First-principles data

[r2SCAN meta-GGA] NiRhCuGe (space group No. 216): partial DOS of Ni 3d states at E_F per eV and Ni atom = 0.89, partial DOS of Rh 4d states at E_F per eV and Rh atom = 0.88, partial DOS of Cu 3d states at E_F per eV and Cu atom = 0.12, partial DOS of Ge 4s states at E_F per eV and Ge atom = 0.034, partial DOS of Ge 4p states at E_F per eV and Ge atom = 0.43
[r2SCAN meta-GGA] Ca₆PtAg (space group No. 38): partial DOS of Ca 3d states at E_F per eV and Ca atom = 0.52, partial DOS of Pt 5d states at E_F per eV and Pt atom = 0.083, partial DOS of Ag 4d states at E_F per eV and Ag atom = 0.024